Calculated properties

revPBE+D3 gives a neutral As vacancy (V_{As}) (next to 2 Ga and 2 In) in InGa2As3 (space group Cm) (30-atom cell, μ_i = μ_i(pure element)) (remark: doubtful: it includes the strain energy of another functional's geometry) an energy of formation of 2.59 eV.
r2SCAN meta-GGA gives a neutral Ti vacancy (V_{Ti}) (site 1 of 2) in Ti4NbN5 (space group C2/m) (30-atom cell, μ_i = μ_i(pure element)) an energy of formation of 2.68 eV.